First-principles data

Ga1 I1 Te1 in P-3m1 | r2SCAN+D4 | conduction-band effective mass 0.29 m_0
Mo3 Ti1 in Fm-3m | GGA-PBEsol | bulk resistivity at room temperature 7.2 micro-ohm cm
Cs2TlInF6 in Fm-3m | HSE06 hybrid DFT | calculated band gap Eg 5.33 eV
Mg4 Sb2 Sr1 Te2 in R-3m | optB86b-vdW | ρ_calc 4.43 g/cc | formation energy with respect to competing phases 39 meV per atom